compound	space group	method	energy separation between the two highest valence bands [eV]
C$_{18}$H$_9$Cl$_2$N$_3$O$_3$	P-1, triclinic	r2SCAN+rVV10	0.03
Ba2Bi2Se5	P-3m1	r2SCAN+rVV10	0.93
GaCs$_2$Br$_5$	I4mm, tetragonal	r2SCAN+rVV10	0.22
tellurium dioxide (TeO$_2$)	Pnma, orthorhombic	r2SCAN+rVV10	0.00
tetragonal BiLaOS$_2$	-	r2SCAN+rVV10	0.00
Cu$_3$K$_3$P$_2$	R-3m, rhombohedral	r²SCAN	0.00
C$_2$H$_7$N$_3$O$_3$	Pna2$_1$, orthorhombic	r2SCAN+rVV10	0.00
Rb$_2$BrF$_7$	C2/c, monoclinic	r²SCAN	0.00
RbNaPbF6	P312	r²SCAN	0.00
SrVO2(SeO3)F	Pbca	r²SCAN	0.02
AgNaBrCl	P-6m2, hexagonal	r2SCAN+rVV10	1.04
NaH$_2$AsO$_4$·H$_2$O	P2$_1$2$_1$2$_1$, orthorhombic	r²SCAN	0.00